According to ωB97X-D3(BJ), the transition state of the gas-phase protolysis TiI4 + CH3SH → Ti(CH3S)I3 + HI (singlet path) has a d(H–I) of the forming bond of 1.72 Å and a MBO of the forming H–I bond of 0.69.

At the ωB97X-D3(BJ) level, the pre-reactive complex for the protonolysis reaction TaI5 + CH3CH2OH → Ta(CH3CH2O)I4 + HI in the gas phase (in the singlet electronic state) shows a separation of the hydrogen and iodine atoms between which the reaction forms a bond of 2.85 Å and a Mayer bond order (MBO) of the H–I bond created during the reaction of 0.00.